## wurtzite aluminum nitride (P63mc), sulfur substituting for nitrogen paired with calcium substituting for aluminum (S_N–Ca_Al), charge +1, spin 1/2, about Cs symmetry, nucleus: S with 3 Al at 2.18 to 2.19 Å and 1 Ca at 2.47 Å, part of the defect, 3.52 Å from the atom with the most spin
r2SCAN on HSE06 geometries results
quadrupole coupling constant (QCC) eQV_zz/h for sulfur-33: 7.51 MHz
site spin magnetisation (Voronoi-cell integration): 0.002 electrons